Simulation summary

compound  space group  case  theory  remark  result
FeO6Sr2Y  Fm-3m  -  MACE-MPA-0+D3(BJ) (machine-learned potential)  -  bulk modulus B_0 125 GPa
Nb3NiW2  Pmmm  -  optB88-vdW  doubtful: it includes the strain energy of another functional's geometry  enthalpy of formation 0.3 eV atom⁻¹
BaLa2O4  Cmcm  +1.5% uniaxial strain along [100]  evGW0@r2SCAN  -  calculated E_g^dir 4.194 eV
NbSbSc2  P4/mmm  -  GGA-PBEsol  -  cell volume per atom 20 Å3/atom
CoNi2Ta  Amm2  -  TM  -  cell volume per atom 12 Å3/atom
As6GaIn7P2  Pmm2  -1% equibiaxial strain in (001)  GAM  -  cell volume per atom 29 Å3/atom
Al5RhZr  P4/mmm  -1.6% equibiaxial strain in (100)  AM05  -  DOS within ~0.2 eV of E_F 0.321 states/eV per atom
Cu3O4Sr  Cmmm  -  r2SCAN-L  doubtful: the gap is so narrow that the bands may be crossed or inverted  calculated energy gap 0.0 eV